First-principles data

## Sc8SiAs3Te4 in R-3m
r²SCAN results
absorptive part of the interband relative permittivity at 0.5 eV: 0.68
absorptive part of the interband relative permittivity at 0.75 eV: 0.95
absorptive part of the interband relative permittivity at 1 eV: 2.5
absorptive part of the interband relative permittivity at 1.25 eV: 7.5
absorptive part of the interband relative permittivity at 1.5 eV: 10
absorptive part of the interband relative permittivity at 2 eV: 10

## Cs₂HgI in Cmcm
r2SCAN+rVV10 results
V_zz(I): 1.11 ×10²¹ V/m²
η of the EFG at I: 0.42
I quadrupolar coupling constant C_Q (absolute value): 18.4 MHz
position of the highest-frequency peak in the iodine NQR spectrum: 5.34 MHz

## YO₂ in P1̄
r²SCAN results
density-of-states mass of conduction electrons: 4.4 m0
N_c at 300 K: 2.3e+20 per cm³
separation between the lowest conduction band and the next one of the same spin: 4.25 eV
separation between the spin-up and spin-down conduction band minima: 4.21 eV
effective mass (holes): 3.1 m0
hole density-of-states effective mass: 2.1 m0

## Au₁₄GaGe in Amm2
r²SCAN results
formation enthalpy: 0.0 eV atom⁻¹

## C₂₀H₁₂Cd₃N₂O₁₂ in P1̄
r2SCAN+rVV10 results
V_zz(N): -8.31 ×10²¹ V/m²
η of the EFG at N: 0.23
N quadrupolar coupling constant C_Q (absolute value): 4.11 MHz
position of the highest-frequency peak in the nitrogen NQR spectrum: 3.32 MHz

## CaRhIrP₂ in C2/m
r²SCAN results
absorptive part of the interband relative permittivity at 0.5 eV: 29
absorptive part of the interband relative permittivity at 0.75 eV: 27
absorptive part of the interband relative permittivity at 1 eV: 19
absorptive part of the interband relative permittivity at 1.25 eV: 17
absorptive part of the interband relative permittivity at 1.5 eV: 16
absorptive part of the interband relative permittivity at 2 eV: 11

## BaCdV₂O₇ in Pnma
r²SCAN results
conduction-band effective mass: 6.40 m0

## Sr2FeMoO6 in P21/c
r2SCAN+U results
calculated smallest direct gap: 0.34 eV

## Sr₂CrN₃ in Cmcm
r²SCAN results
stiffness matrix element C11: 159 GPa
stiffness matrix element C12: 78.6 GPa
stiffness matrix element C13: 55.5 GPa
stiffness matrix element C22: 155 GPa
stiffness matrix element C23: 51.7 GPa
stiffness matrix element C33: 197 GPa

## SrAg4As2 in R-3m
r²SCAN results
V_zz(Sr): -0.89 ×10²¹ V/m²
η of the EFG at Sr: 0.00
Sr quadrupolar coupling constant C_Q (absolute value): 6.54 MHz
position of the highest-frequency peak in the strontium NQR spectrum: 1.09 MHz
V_zz(As): 2.10 ×10²¹ V/m²
η of the EFG at As: 0.00

## Mg₃Ag₆In₂ in C2/m
r²SCAN results
Ag 4d electron count per atom (filled states): 9.8
centre of gravity of the occupied Ag 4d states with respect to the Fermi energy: -5.17 eV
In 5s electron count per atom (filled states): 1.5
centre of gravity of the occupied In 5s states with respect to the Fermi energy: -5.79 eV
In 5p electron count per atom (filled states): 3.1
centre of gravity of the occupied In 5p states with respect to the Fermi energy: -2.79 eV

## C₁₁H₈CdClN₃S in P1̄
HSE results
calculated smallest direct gap: 3.69 eV
bandgap calculated with spin–orbit coupling (SOC): 3.59 eV

## LaPt₂InSi in P4/nmm
r²SCAN results
average volume per atom: 20 A^3/atom

## CuGaTeS in Cc
r²SCAN results
conduction-band effective mass: 0.14 m0

## Y₃Pd₂Au in P4/mmm
r²SCAN results
reflectance at 450 nm: 30 %
reflectance at 550 nm: 44 %
reflectance at 633 nm: 60 %
reflectance at 650 nm: 62 %

## VCoP in P2₁/m
r²SCAN results
formation enthalpy: -0.8 eV atom⁻¹